When B at an interstitial site of the Σ5 (310)[001] symmetrical tilt boundary in CsCl-structured RhAl (one impurity atom per 0.84 nm²) is calculated with RPBE (remark: not checked against measurements), the segregation energy from an interstitial site in bulk RhAl (negative if bound) (most stable site) is -4.13 eV.